Computed values

* LiHfCu4 [F-43m]: BEEF-vdW electronic density of states near the Fermi level (within about 0.2 eV) 0.575 states/eV per atom
* SrMgAu2Sn [I-4m2, No. 119]: HISS electronic density of states near the Fermi level (within about 0.2 eV) 0.411 states/eV per atom